Calculated properties

1. zinc-blende SiGe, Mn interstitial defect, an ordered alloy, charge +1, spin 2, about C3v symmetry, nucleus: Si with 4 Ge at 2.39 to 2.40 Å, 4.61 Å from the atom with the most spin, mean of 6 alike: HSE06 (remark: the isotropic part lacks core polarization) isotropic ²⁹Si hyperfine coupling a -2.51 MHz, axial ²⁹Si hyperfine coupling b (A∥ = a + 2b) -0.29 MHz
2. the transition state for diffusion of O into the Si/Ti-terminated TiSi(210) surface, axes b < c < a, the most weakly bound atom of an adsorbed layer of 10.3 O atoms/nm² (10 per cell), with the others left on the surface, between its most stable site on the surface and that up to 2.15 Å deep: rev-vdW-DF2 height of O above the clean surface's top atoms 0.13 Å, distance from O to the nearest Ti 1.84 Å, distance from O to the nearest Si 2.09 Å, distance from O to the nearest other O of the layer 2.41 Å, Bader charge of O -1.22 e
3. SiC in F-43m, interstitial sodium at the 30° Shockley partial with an carbon core, Burgers vector 1/6⟨112⟩, line along ⟨110⟩, glide plane (111), core structure: glide set, with its core atoms paired along the line, one defect per 12.3 Å of line: r2SCAN distance from Na to its nearest atom (at the core, charge +1) 2.27 Å, Löwdin charge of Na (at the core, charge +1) 0.82 e, distance of its best site from the core's centre (charge +1) 0.4 Å, excess Voronoi volume of its best site in the clean core (charge +1) 3.7 %
4. zinc-blende InP in F-43m, Si at the In position complexed with Mg at the In position, charge 0, Cs symmetry, local vibrational mode: the 6th highest of 12 found about its light atoms: r2SCAN (remark: further local modes may be missing; may lie within the host's longitudinal optical band) harmonic wavenumber 347 cm-1, harmonic wavenumber (²⁶Mg in place of ²⁴Mg at the defect's Mg) 346 cm-1
5. sphalerite-type CdTe, P at the Te position complexed with Ag at the Cd position, charge +2, Cs symmetry, local vibrational mode: the 4th highest of 4: r2SCAN (remark: the structure may be metastable in r2SCAN) share of the mode's kinetic energy (on a nearby Te) 0.52, share of the mode's kinetic energy (on an Ag 2.33 Å from the defect's P) 0.32, share of the mode's kinetic energy (on the defect's P) 0.13
6. α-cristobalite SiO₂(101) surface with 4.9 single silanol groups per nm², band of the wag of CH2 bonded to two C (mixed with the twist of CH2 bonded to two C; C-C stretch of CH2 bonded to two C; the lower in wavenumber of 2 such; one mode per cell) at the reacting site after the step Ru(chd)(CO)3 → Ru(chd)(CO)2* + CO (chd = 1,3-cyclohexadiene), 1.6 nm² cell: PBEsol (remark: such values missed their lab check in r2SCAN+rVV10; the product may have lower forms) harmonic wavenumber 1243 cm-1
7. alpha-Al₂O₃ in R-3c, Mo at the Al position, charge +1, spin 1, about C1 symmetry, nucleus: Mo with 6 O at 1.94 to 2.05 Å, part of the defect and with the most spin: r²SCAN on HSE06 geometries net spin on the atom (in its Voronoi cell) 1.560 electrons
8. ZB GaAs, H interstitial defect complexed with antisite As on the Ga sublattice, charge -1, C3v symmetry: PBEsol at r²SCAN's lattice bond length H-As (at the defect, 64-site cell, one k-point) 1.612 Å
9. amorphous In-Zn oxide (In:Zn = 1:5), Zn atom (with a share of the trapped electrons; neighbours O at 1.98, 2.00 and 2.18 Å; nearest metal Zn at 2.46 Å; 1.67 Å from the defect) at an O vacancy (charge 0; the missing O was bonded to 4 Zn; nearest metals Zn at 1.7 Å, Zn at 1.7 Å, Zn at 1.8 Å, Zn at 2.4 Å and Zn at 3.2 Å): r2SCAN (remark: a learned potential made the glass) gain of s electrons in the atom's sphere (relative to the same atom without the defect) 0.05
10. an extra Sn atom in amorphous La2O3, charge +4, Fermi level at mid-gap, mean over cells' lowest sites: HSE06 on r²SCAN geometries (remark: not checked against measurements; a learned potential made the glass; the glass settled further in some cells; this method may prefer other sites) solution energy (against a free Sn atom) -3.26 eV
11. Ti diffusion along the coincidence interface of Ru(0001) with Al-terminated α-Al2O3(0001), matched at 3:1 surface cells, rotated by 30°, Al2O3 strained by -1.6% and -1.6%: RPBE (remark: the same calculation in r2SCAN missed its lab check; an idealized interface; the cell's two interfaces act on each other across the thin layer) energy of the substitutional Ti above the most stable state of Ti there 0.00 eV, energy of the pair of substitutional Ti and a vacancy on Ru sites above the most stable state of Ti there 0.93 eV, energy of the Ti interstitial or interstitialcy above the most stable state of Ti there 2.62 eV
12. amorphous In-Ga-Zn oxide (In:Ga:Zn = 1:4:1), O atom (neighbours Ga at 1.79 Å (which has 4 O), Zn at 1.93 Å (4 O), Zn at 1.95 Å (5 O)), defect-free, quenched sample 7, 1 eV broadening, energy scale calibrated to ZnO's measured peak: r²SCAN with a full core hole (remark: not checked against measurements; a learned potential made the glass) peak cross-section of the O K-edge absorption (1st of 4 peaks) 0.94 Mb, peak cross-section of the O K-edge absorption (2nd of 4 peaks) 0.90 Mb, peak cross-section of the O K-edge absorption (3rd of 4 peaks) 0.50 Mb, peak cross-section of the O K-edge absorption (4th of 4 peaks) 0.43 Mb